Simulation summary

ZrTi2V3C6 (space group P-1), neutral Ti vacancy, 24-atom cell by r2SCAN+SOC → density of states within about 0.4 eV of the Fermi level 0.319 states/eV per atom
Ag5F6 (silver fluoride) (space group C2/m), (010) surface, slab thickness = 14.6 Å by HISS → density of states within about 0.2 eV of the Fermi level 0.340 states/eV per atom
Ca-Sc-Au-Al compound CaScAu4Al2 (space group R-3m) by DFT (r2SCAN) → density of states within about 0.4 eV of the Fermi level 0.379 states/eV per atom
MgPd4Zn2Ga (space group P4/mmm) by DFT (r2SCAN) → density of states within about 0.4 eV of the Fermi level 0.297 states/eV per atom
Ta-V-Au compound Ta3V8Au (space group P3m1), Sc at the Ta position (Sc_Ta) (next to 3 Au, 1 Ta and 12 V), x_Sc = 16.7% by HSE12 → density of states within about 0.4 eV of the Fermi level 0.549 states/eV per atom
CdInGaO4 (cadmium indium gallium oxide) (space group Cm), neutral In monovacancy (V_In) (6-fold site), 28-atom supercell, referenced to the pure elements by SevenNet-0 (machine-learned potential) → formation energy 7.50 eV
La2PdZn4Ga3 (space group P-4m2), neutral La vacancy, 30-atom cell by rev-vdW-DF2 → density of states within about 0.4 eV of the Fermi level 0.433 states/eV per atom
Mo-Rh-Al compound MoRh3Al2 (space group P4/mmm), (110) surface, slab thickness = 8.1 Å by DFT-PBEsol → work function 4.76 eV